First-principles data

We ran r2SCAN+rVV10 on Ge4S2TeSe (Pm) and found that its mean electron effective mass is 0.35 m_e.